DFT results

## monoclinic PbCd4S3Se2 in C2/m, Mn atom occupying a Cd lattice site (Mn_{Cd}) (next to 3 S and 3 Se), on 1 of 12 sublattice sites
DFT-PBEsol results
net spin moment of the cell: 5 μB
largest spin moment on one atom: 4.266 μB

## Hf3ZrS5Te3 in Pm, neutral Te vacancy (next to 1 Hf and 2 Zr), 24-atom cell
vdW-DF2 results
remark: doubtful: the moment doesn't fit the electron count, so bands are partly filled on this k-mesh
net spin moment of the cell: 0.769 μB
largest spin moment on one atom: 0.223 μB

## monoclinic Ba5B4O10F2 in C2/c, Be atom occupying a B lattice site (Be_{B}) (site 2 of 2), on 1 of 8 sublattice sites
DFT-r2SCAN results
net spin moment of the cell: 1 μB
largest spin moment on one atom: 0.427 μB

## orthorhombic CsCuS in Cmcm, neutral Cu vacancy (V_{Cu}), calculated in a cell of 36 atoms
DFT-HSE06 results
net spin moment of the cell: 1 μB
largest spin moment on one atom: 0.111 μB

## tetragonal barium peroxide, Sc atom occupying a Ba lattice site (Sc_{Ba}), x_Sc = 12.5%
DFT-r2SCAN results
net spin moment of the cell: 1 μB
largest spin moment on one atom: 0.657 μB

## hexagonal Hg3AsS4Br in P6_3mc, Cu atom occupying a Hg lattice site (Cu_{Hg}), on 1 of 12 sublattice sites
DFT-PBEsol results
net spin moment of the cell: 1 μB
largest spin moment on one atom: 0.296 μB

## monoclinic NaFeSe2O8 in C2/m, H atom occupying an O lattice site (H_{O}) (site 3 of 3), on 1 of 24 sublattice sites
HLE16 results
net spin moment of the cell: 14 μB
largest spin moment on one atom: 3.958 μB

## orthorhombic BaLa2Te4 in Cmcm, Bi atom occupying a Te lattice site (Bi_{Te}) (next to 2 Ba and 2 La), on 1 of 16 sublattice sites
MS0 results
net spin moment of the cell: 1.001 μB
largest spin moment on one atom: 0.317 μB

## orthorhombic Mn5PtNi6 in Pmmm, neutral Ni vacancy (V_{Ni}) (next to 8 Mn and 4 Ni), calculated in a cell of 24 atoms
DFT-HSE06 results
net spin moment of the cell: 47.85 μB
largest spin moment on one atom: 4.027 μB

## rhombohedral Sr2RuRhO6 in R-3, neutral H interstitial (H_{i}), calculated in a cell of 30 atoms
DFT-r2SCAN results
net spin moment of the cell: 8 μB
largest spin moment on one atom: 1.564 μB

## rhombohedral YScN2 in R-3m, neutral Y vacancy (V_{Y}), calculated in a cell of 28 atoms
r2SCAN+rVV10 results
remark: doubtful: the moment doesn't fit the electron count, so bands are partly filled on this k-mesh
net spin moment of the cell: 2.32 μB
largest spin moment on one atom: 0.305 μB

## tetragonal Rb2CuAuCl2Br4 in I4/mmm, Se atom occupying a Br lattice site (Se_{Br}), on 1 of 12 sublattice sites
DFT-r2SCAN results
net spin moment of the cell: 1 μB
largest spin moment on one atom: 0.423 μB